Calculated properties

Formula; Space group; Case; Functional; Result
BaLaZn₂Si₂; P3̄m1, no. 164; -2% isotropic strain within the (0001) plane; DFT-HSE06; theoretical band-gap energy 0.0 eV
Ta₂Hf₂MoP₅; P6̄m2, no. 187; -; PET-OMat-S (machine-learned potential); "G_H 100.5 GPa; aggregate Young's modulus Y (VRH) 251.7 GPa; elastic stiffness constant C11 242.2 GPa; elastic stiffness constant C12 100.2 GPa; elastic stiffness constant C13 126.9 GPa; elastic stiffness constant C33 377.0 GPa"